{"compound": "pyrochlore Bi2O7Ru2(111) surface", "method": "DFT (r2SCAN)", "surface energy per unit area [J/m2]": 0.93}
{"compound": "perovskite CaCsF3(100) surface", "method": "DFT (r2SCAN)", "surface energy per unit area [J/m2]": 0.43}
{"compound": "Au3Ga3Li(0001) surface", "space_group": "R3m, #160", "method": "DFT (r2SCAN)", "surface energy per unit area [J/m2]": 0.61}
{"compound": "Cd2Ge2K(101) surface", "space_group": "I4/mmm, #139", "method": "DFT (r2SCAN)", "surface energy per unit area [J/m2]": 0.53}
{"compound": "Hf2Fe3Si", "space_group": "P63/mmc", "system": "(21-30) surface", "method": "DFT (r2SCAN)", "surface energy per unit area [J/m2]": 2.65}
{"compound": "As2Cu4Sr(10-11) surface", "space_group": "R-3m, #166", "method": "DFT (PBEsol)", "surface energy per unit area [J/m2]": 0.91}
{"compound": "AuPd(011) surface", "space_group": "Pmma, #51", "method": "DFT (r2SCAN)", "surface energy per unit area [J/m2]": 1.28}
{"compound": "Ag16PbMg7Ge8O32", "space_group": "I-4", "system": "(110) surface", "method": "DFT (r2SCAN)", "surface energy per unit area [J/m2]": 0.98}
{"compound": "VIr2Al8", "space_group": "Immm", "system": "(121) surface", "method": "DFT (r2SCAN)", "surface energy per unit area [J/m2]": 1.77}
{"compound": "BiSe4Te(11-2) surface", "space_group": "P2/m, #10", "method": "r2SCAN+rVV10", "remark": "perhaps lowered by a distortion", "surface energy per unit area [J/m2]": 0.25}
{"compound": "Rh3SnB", "space_group": "P4/mbm", "system": "(100) surface", "method": "DFT (r2SCAN)", "surface energy per unit area [J/m2]": 1.74}
{"compound": "CsN2W(111) surface", "space_group": "Fd-3m, #227", "method": "DFT (r2SCAN)", "surface energy per unit area [J/m2]": 0.50}